Simulation summary

Cu2AsO4 (I41/amd); HSE06; calculated bandgap 0.00 eV
Rb$_2$TcBrCl$_5$ (I4mm, No. 107); HSE06; calculated bandgap 3.15 eV
Rb$_2$PuSnSe$_4$ (P2/m, No. 10); HSE06 (remark: HSE06 closes the semilocal gap, though in our runs on magnetic salts it nearly always widened so narrow a gap, so its electrons may have settled in another state); calculated bandgap 0.00 eV
La$_4$SnSe$_2$S (Imma, No. 74); HSE06; calculated bandgap 0.00 eV
Ba2LuCu3O7 (Pmmm); HSE06; calculated bandgap 0.00 eV
NbCrMnGa (F-43m); HSE06; calculated bandgap 0.57 eV
C$_{28}$H$_{18}$Eu$_2$N$_4$O$_{16}$S$_2$ (P$\bar{1}$, No. 2); HSE06; calculated bandgap 1.43 eV
C$_{15}$H$_{13}$NO$_7$S (P$\bar{1}$, No. 2); HSE06; calculated bandgap 3.10 eV